DFT (PBEsol) predicts that Sb substituting for Si in Ge3SiO8 (C2/m) (1 in 4) has a substitution energy of 5.88 eV.

DFT (PBEsol) predicts that Si<sub>B</sub> in AlBN<sub>2</sub> (P3m1) (1-in-9 doping, with -1% equibiaxial strain parallel to (0001)) has a substitution energy of 1.45 eV.

r²SCAN+SOC gives Al<sub>Sn</sub> (site 1 of 2) in Sn<sub>2</sub>WMoS<sub>8</sub> (Pmm2) (sublattice concentration 1/4) (remark: doubtful: it includes the strain energy of another functional's geometry) a substitution energy of -1.84 eV.

DFT-LDA predicts that Ge<sub>Si</sub> (next to 4 Al, 2 In and 3 Mg) in MgInAl<sub>2</sub>Si<sub>2</sub> (Pmn2<sub>1</sub>) (sublattice concentration 1/8) has a substitution energy of -0.17 eV.